Simulation summary

1. gaseous W(C6H6)(CO)2, name: (benzene)dicarbonyltungsten: ωB97X-D3(BJ) Hirshfeld charge q(W) 0.19 e, Hirshfeld charge on the benzene ligand 0.06 e, net Hirshfeld charge of each carbonyl (CO) ligand -0.12 e
2. gaseous W(CO)2(PH3), name: dicarbonyl(phosphine)tungsten: ωB97X-D3(BJ) Hirshfeld charge q(W) 0.31 e, net Hirshfeld charge of each carbonyl (CO) ligand -0.22 e, phosphine ligand charge (Hirshfeld) 0.14 e
3. gaseous WO2(NMe2), name: (dimethylamido)dioxotungsten: ωB97X-D3(BJ) Hirshfeld charge q(W) 0.72 e, Hirshfeld (stockholder) charge of each O atom -0.38 e, Hirshfeld charge on the NMe2 ligand 0.04 e, Hirshfeld spin population on the W atom 0.99, Hirshfeld spin population per O atom 0.01, spin population (Hirshfeld) on N(CH3)2 0.00
4. gaseous WCl5(NEtMe)⁺, doublet, cation of: pentachloro(ethylmethylamido)tungsten: ωB97X-D3(BJ) (remark: the ion is at best metastable) Hirshfeld charge q(W) 0.61 e, least positive Hirshfeld partial charge among the chlorine atoms -0.01 e, most positive Hirshfeld charge on a single Cl atom 0.06 e, Hirshfeld group charge of the methylethylamido (NMeEt) ligand 0.37 e, Hirshfeld spin population on the W atom -0.01, least positive Hirshfeld spin population of any chlorine atom -0.01
5. gaseous WF4Cl2, name: dichlorotetrafluorotungsten: ωB97X-D3(BJ) Hirshfeld charge q(W) 0.84 e, Hirshfeld (stockholder) charge of each F atom -0.16 e, Hirshfeld (stockholder) charge of each Cl atom -0.09 e
6. gaseous WHF5⁺, doublet, rearranged, cation of: pentafluorohydridotungsten: ωB97X-D3(BJ) Hirshfeld charge q(W) 1.11 e, Hirshfeld charge q(H) 0.31 e, least positive Hirshfeld partial charge among the fluorine atoms -0.12 e, most positive Hirshfeld charge on a single F atom -0.04 e, Hirshfeld spin population on the W atom 0.79, Hirshfeld spin population on the H atom 0.00
7. gaseous W(O)Me⁻, triplet, anion of: methyloxotungsten: ωB97X-D3(BJ) Hirshfeld charge q(W) -0.19 e, Hirshfeld charge q(O) -0.46 e, total Hirshfeld charge of the methyl group -0.35 e, Hirshfeld spin population on the W atom 1.99, Hirshfeld spin population on the O atom -0.03, Hirshfeld spin population on the methyl ligand 0.04
8. gaseous WOCl4(SMe2)⁺, doublet, in loosely held pieces, cation of: tetrachloro(dimethyl sulfide)oxotungsten: ωB97X-D3(BJ) (remark: DFT may falsely share the charge between the ion's pieces) Hirshfeld charge q(W) 0.70 e, Hirshfeld charge q(O) -0.21 e, least positive Hirshfeld partial charge among the chlorine atoms -0.11 e, most positive Hirshfeld charge on a single Cl atom -0.01 e, Hirshfeld spin population on the W atom 0.00, Hirshfeld spin population on the O atom 0.00